Simulation summary

Q: What does HSE06 give for a substitutional lanthanum impurity at the calcium site (LaCa) in BaCaMg in C2/m, #12 (1 in every 12 substituted)?
A: The substitution energy is 0.42 eV.

Task: estimate the HSE06 result for the (001) surface of La3NPBi in P2_1/m, #11 (d_slab = 9.3 Å).
Answer: ionization potential 2.79 eV

Task: estimate the HISS result for a substitutional gallium impurity at the tin site (GaSn) (next to 4 Ag, 2 Cu and 8 Ni) in Ni8AgCu3Sn4 in P4/mmm, #123 (1 in every 8 substituted).
Answer: DOS within ~0.4 eV of EF 0.335 states/eV per atom

Q: What does PBEsol give for a (100) slab of SrCo2Ga2 (about 10 Å thick, with aluminum in place of the outermost gallium)?
A: The average nearest-neighbor distance ⟨dNN⟩ is 2.444 Å, the out-of-plane distance between the outermost atoms is 9.249 Å and the substituent–host nearest-neighbor distance in the film is 2.237 Å.

Q: What does BEEF-vdW give for the (100) surface of NbW2Mo4 in Fmmm (7.9 Å film) (remark: doubtful: it includes the strain energy of another functional's geometry)?
A: The surface energy γ is 3.50 J m⁻².

Q: What does r²SCAN+D3(BJ) give for a free-standing 2D crystal of UNI in P4/nmm, #129 (1 monolayer)?
A: The formation energy is -1.70 eV/atom.

Q: What does r2SCAN give for Sc8CAs3S3 in R-3m, #166?
A: The DOS within ~0.4 eV of EF is 0.503 states/eV per atom.

Q: What does r2SCAN give for CaZnSn in Pnma, #62?
A: The DOS within ~0.4 eV of EF is 0.217 states/eV per atom.

Task: estimate the PET-OMAD-S (machine-learned potential) result for the (010) surface of RbVO3 (rubidium metavanadate) in Pbcm, #57 (d_slab = 11.3 Å).
Answer: surface energy γ 0.22 J m⁻²

Q: What does r2SCAN give for a neutral germanium vacancy (VGe) (site 3 of 9) in Sn7Ge9 in Cm, #8 (48-site supercell)?
A: The maximum host-atom displacement Δr_max is 2.116 Å.

Q: What does r2SCAN give for ScGa2AlO6 in C2/c, #15?
A: The volume per atom is 10.7 Å³ per atom.

Q: What does HSE06 give for the (101) surface of Zr5Fe4Rh in P4/mmm, #123 (d_slab = 9.3 Å)?
A: The workfunction is 3.67 eV.

Task: estimate the LDA result for Cu9Al2In in Immm (remark: doubtful: it includes the strain energy of another functional's geometry).
Answer: formation energy -0.12 eV/atom

Task: estimate the PET-OMAD-S (machine-learned potential) result for Si3GeO8 in P-4, #81.
Answer: ΔE_mix vs. I-42d SiO2 and I-42d GeO2 10.05 meV/atom

Task: estimate the PBEsol result for LiFeCl4 in I-4, #82.
Answer: second-order elastic constant C33 11.66 GPa, second-order elastic constant C44 4.81 GPa, largest local spin magnetic moment μ_spin 3.672 μB and longitudinal sound velocity vl (polycrystalline) 2.088 km s⁻¹

Q: What does HSE06 give for Bi substituting for Sb (site 1 of 4) in Ge2Sb4SeTe7 in Cm (1 in 12)?
A: The calculated largest spacing between adjacent energy levels near the Fermi level is 0.211 eV and the calculated HOMO-LUMO energy gap ΔEHL is 0.211 eV.

Task: estimate the r²SCAN+SOC result for a (001) slab of CoPt (about 7 Å thick, with palladium in place of the outermost platinum).
Answer: magnetic moment per atom 1.10 μB per atom

Q: What does HISS give for a neutral Na vacancy (site 1 of 2) in Na2ScCrSe4 in P2/m (32-atom cell) (remark: doubtful: the moment doesn't fit the electron count, so bands are partly filled on this k-mesh)?
A: The calculated largest spacing between adjacent energy levels near the Fermi level is 1.634 eV, the calculated HOMO-LUMO energy gap ΔEHL is 0.000 eV, the total magnetic moment per cell is 12 μB and the largest local spin magnetic moment μ_spin is 3.230 μB.

Q: What does HSE06 give for the (110) surface of Nb5S2 in I4/mmm, #139 (d_slab = 9.5 Å)?
A: The workfunction is 4.06 eV.

Q: What does LDA give for a substitutional lead impurity at the gallium site (PbGa) (site 4 of 4) in Ga4SeS3 in P-6m2, #187 (1 in every 24 substituted) (remark: doubtful)?
A: The total magnetic moment per cell is 0.249 μB and the largest local spin magnetic moment μ_spin is 0.030 μB.

Q: What does r²SCAN+D4 give for P substituting for S (site 2 of 3) in InGaS3 in P61 (1 in 18) (remark: doubtful: it includes the strain energy of another functional's geometry)?
A: The substitution energy is 2.31 eV.

Q: What does HSE06 give for a substitutional carbon impurity at the nitrogen site (CN) (site 2 of 4) in HfZr7N8 in P-6m2, #187 (4.17% C-doped)?
A: The DOS within ~0.4 eV of EF is 0.206 states/eV per atom.

Task: estimate the HSEsol result for the (001) surface of CaIrIn4 in Pmma, #51 (d_slab = 7.4 Å).
Answer: DOS within ~0.2 eV of EF 0.809 states/eV per atom

Q: What does PBEsol give for a neutral hydrogen interstitial (H_i) in NiGe2 (nickel digermanide) in Fm-3m, #225 (24-site supercell)?
A: The DOS within ~0.4 eV of EF is 0.383 states/eV per atom.

Task: estimate the PBEsol result for a neutral native yttrium interstitial (Y_i) in YPtSi in Pnma, #62 (24-atom supercell, referenced to the pure elements).
Answer: defect formation energy 4.85 eV

Task: estimate the PBEsol result for a neutral tungsten vacancy (VW) (6-fold site) in YAgW2O8 in C2/m, #12 (24-atom supercell, referenced to the pure elements).
Answer: defect formation energy 11.31 eV

Q: What does r²SCAN+D3(BJ)-ATM+SOC give for Sr2Cu2ScAlN2 in Imma, #74?
A: The DOS within ~0.4 eV of EF is 0.243 states/eV per atom.

Task: estimate the MS-B86bl result for SrAg3Ga in I4mm, #107 (remark: doubtful: it includes the strain energy of another functional's geometry).
Answer: formation energy -0.25 eV/atom

Task: estimate the rMS-RPBEl result for the (100) surface of HfNb2B4 in Immm (7.9 Å film).
Answer: DOS within ~0.2 eV of EF 0.273 states/eV per atom

Q: What does MEAM (force field) give for FeCo3Ni3 in R3m?
A: The minimum optical phonon frequency ω_min at the Γ point (imaginary modes negative) is 64.33 cm⁻¹.

Task: estimate the r2SCAN result for the (110) surface of Pd8Zn2Sb in C2/m, #12 (d_slab = 11.6 Å).
Answer: surface energy γ 1.54 J m⁻²

Task: estimate the r²SCAN+D3(BJ) result for In7GaTe4Se4 in Pm, #6.
Answer: formation energy -0.53 eV/atom